PBEsol+U+V gives CoB2O4 (I-4) a d-projected weight at the valence-band maximum (VBM) within PBEsol+U+V of 11 %, a mean U_LR of 7.19 eV and a metal–ligand Hubbard ⟨V⟩ (LR) of 0.81 eV.

PBEsol+U+V predicts that monoclinic SrFe(SO4)2 (C2/m) has a d-projected weight at the valence-band maximum (VBM) within PBEsol+U+V of 9 %, a mean U_LR of 8.06 eV and a metal–ligand Hubbard ⟨V⟩ (LR) of 1.29 eV.

PBEsol+U+V predicts that orthorhombic FeHfF6 (Immm) has a d-projected weight at the valence-band maximum (VBM) within PBEsol+U+V of 84 %, a mean U_LR of 7.39 eV and a metal–ligand Hubbard ⟨V⟩ (LR) of 1.41 eV.

PBEsol+U+V gives MnS2O7 (C2) a d-projected weight at the valence-band maximum (VBM) within PBEsol+U+V of 5 %, a mean U_LR of 7.39 eV and a metal–ligand Hubbard ⟨V⟩ (LR) of 1.41 eV.